First-principles data

Within r²SCAN+rVV10, an O atom (in a molecule with no bond to the surface; bonded to H and O; donating an H bond to O; one of 2 alike) of intact adsorbed H2O2 on amorphous SiO2 with 4.1 OH groups/nm² (areal coverage of 0.69 per square nanometer) (remark: one small patch, and a learned potential made the glass; the surface is metastable, as it has a lower form) is found to have a d_O-H of 0.97 Å, a bond length d(O-O) of 1.45 Å, a H···O distance as donor D in D–H···O of 2.28 Å and a z coordinate relative to the highest non-hydrogen atom of the slab without adsorbate of -0.7 Å.
A surface O atom (bonded to H and 2 Al, and to Ti of the adsorbate; donating 2 H bonds to O; level with the adsorbate-free surface's top heavy atom; O-Al 1.86 to 2.02 Å, O-adsorbate Ti 2.20 Å) beside the adsorbed product of the step O-H* + TiCl4 → O-TiCl3* + HCl on hydroxylated α-Al2O3(0001) (15.3 bridging OH/nm²) (areal coverage of 0.73 per square nanometer) was studied in r²SCAN+rVV10 (remark: the product may have lower forms), where its d_O-H equals 0.98 Å and its d_min(H···O) as H-bond donor equals 2.05 Å.